Computed values

Calculations on an orthorhombic (Pca2_1) HfO2(111) ferroelectric capacitor with Ru(0001) electrodes at zero bias (6 cation planes thick, hcp Ru strained to fit the film, abrupt single-domain model, polarization counted from cubic fluorite, with 1/2 N added for each outermost cation at its top interface, polarized away from the top interface) with LDA on r²SCAN+rVV10 geometries (remark: not checked against measurements) yield a ΔΦ_Bn (top interface, vs. stoichiometric interface) of 0.32 eV. Calculations on the (Ga(Zn) + Ag(Zn)) complex in wurtzite zinc(II) oxide [P63mc, No. 186] (charge +1, spin 1/2, about C1 symmetry, nucleus: Zn with 4 O at 1.96 to 1.99 Å, 3.08 Å from the atom with the most spin) with PBEsol on HSE06 geometries (remark: the isotropic part lacks core polarization) yield an a_iso(⁶⁷Zn) of -4.96 MHz and an axial component (A∥ − A_iso)/2 of the ⁶⁷Zn hyperfine tensor of 1.22 MHz. Calculations on an In atom (bonded to 5 O; 3.27 Å from the defect) at interstitial H (charge -1; as H on metal; nearest metals Ga at 1.5 Å, Ga at 1.7 Å, Ga at 2.9 Å, In at 3.0 Å and In at 3.3 Å) in a-InGaO (In:Ga = 1:1) with r2SCAN meta-GGA (remark: such values missed their lab check, which had only other elements; a learned potential made the glass; usually not the lowest form at this charge; the sign means little, as η is near 1) yield a ¹¹⁵In quadrupolar coupling constant C_Q of -199 MHz and a η_Q of 0.94. Calculations on N-site Cl at the (11-21) twin boundary in TaN (WC structure type) (1 solute atom per 0.66 nm²) with DFT (PBEsol) (remark: not checked against measurements) yield an energy of the solute at its most stable segregation site minus that on a substitutional site in bulk TaN of -1.48 eV. With r2SCAN meta-GGA, we obtain for a Zn atom (bonded to 3 O; to 4 O without the defect; 2.31 Å from the defect) at an O vacancy with one H 2.9 Å away (charge -1; as H on metal; the missing O was bonded to 1 In, 1 Ga and 2 Zn; the metals nearest to the vacant site are Ga at 1.7 Å, In at 1.9 Å, Zn at 2.2 Å, Zn at 2.3 Å and In at 3.6 Å) in amorphous In-Ga-Zn oxide (In:Ga:Zn = 3:2:1) (remark: not checked against measurements; a learned potential made the glass; it may ionize in a larger cell; metals trap two of the electrons, and in HSE06 such forms are almost never as stable as charge +1; without the cell's charged background, about 0.2 eV higher per unit of positive charge; with the core hole its sign may differ) an initial-state contribution to the Zn 1s binding energy shift from the average over Zn atoms in the defect-free film of 0.85 eV and a defect-induced initial-state shift in the Zn 1s binding energy of the same atom of 0.73 eV. Calculations on Pca2₁ Hf0.5Zr0.5O2 with 3.12% Y on cation sites and 1.56% F on anion sites (fully relaxed, one Zr16Hf15YO63F SQS, lowest unconstrained polarization switching pathway found for 32 f.u.) with r2SCAN meta-GGA (remark: not checked against measurements) yield a switching barrier E_b of 59.1 meV per formula unit. With r²SCAN + T-matrix and Boltzmann transport, we obtain for a Cl(i) center in 4H-silicon carbide (4H phase, 1 × 10^20 cm^-3 of defects with charge +1, ignoring scattering by free carriers, mean over crystal directions) (remark: this method missed its lab check on dopants that give free carriers; the defect's scattering is probably a little low) a κ_L (300 K, massless defect, IFC perturbation only) of 297 W/(m K). With harmonic transition-state theory on r²SCAN+rVV10//rev-vdW-DF2, we obtain for hydrogen transfer from adsorbed SiHCH3 to the Si-terminated HfSi(210) surface (b < c < a setting) to form adsorbed SiCH3 (remark: the same calculation in rev-vdW-DF2 missed its lab check on barriers) a log10 k_f(200 °C) in s⁻¹ of 7.9, a log10 k_f(300 °C) in s⁻¹ of 8.9, a log10 k_f(400 °C) in s⁻¹ of 9.6 and a log10 of the backward rate constant in site⁻¹ s⁻¹ at 300 °C and unit coverages of 12.6. Calculations on an O vacancy with one H 2.7 Å away (charge 0; as H on metal; the missing O was bonded to 2 In and 2 Ga; the metals nearest to the vacant site are In at 1.9 Å, Ga at 2.1 Å, In at 2.2 Å, Ga at 2.5 Å and Ga at 3.6 Å) in a-InGaO (In:Ga = 2:1) with HSE06 on r²SCAN geometries (remark: not checked against measurements; a learned potential made the glass; this form is never the stable one in HSE06) yield an In, Ga and H hyperfine-induced ESR width (SD of the full spectrum about its centre) of 336.7 mT, an rms width of the whole ESR spectrum from In, Ga and H hyperfine coupling with the dominant nucleus omitted of 25.0 mT and a spin PR (fraction of the ~180-atom supercell) of 0.042. Calculations on Pt (platinum) [Fm-3m, No. 225] (under [100] uniaxial tensile stress) with r2SCAN meta-GGA (remark: a lower, probably false magnetic state was set aside; past the first instability in r2SCAN) yield a transverse strain perpendicular to the loading direction and to [010] at 37.5% tensile strain of -7.4 % and a transverse strain perpendicular to the loading direction and to [010] at 40% tensile strain of -7.5 %. With LDA on r²SCAN+rVV10 geometries, we obtain for a free-standing (112) film of 16 cation layers cut from tetragonal (P42/nmc) ZrO2 (indexed on a 3.6 × 3.6 × 5.2 Å cell, bare) (remark: not checked against measurements; it may have no barrier to the lower form; only metastable) a surface formation energy (mean of both faces) of 1.84 J m-2, an energy measured from that of the bulk P21/c monoclinic structure of 319.6 meV per cation and an unsigned vacuum potential jump ΔV_vac between opposite faces of 0.00 eV. With r²SCAN+rVV10, we obtain for the band of the wag of NH2 bonded to Al (mixed with the torsion of NH3 bonded to Al; torsion of NH2 bonded to Al; the 4th highest in wavenumber of 4 such; 2 modes per cell) on NH2/NH3-terminated AlN(0001) (3:1 ratio, all surface Al atoms capped) (lateral cell size 1.0 nm²) (remark: the slab has an unscreened polarization field) a participation of the named motion in the band of 47 %.